First-principles data

Substitutional Sb (Sb_Co) in hcp cobalt (1 in 36) was studied in r2SCAN+rVV10 (remark: doubtful: it includes the strain energy of another functional's geometry), where its substitution energy equals 0.94 eV.
Within DFT (PBEsol), Zn on the In site (Zn_In) (site 4 of 5) in In5Ga2As7 (space group Cm, no. 8) (1 in 15) is found to have a substitution energy of 0.45 eV.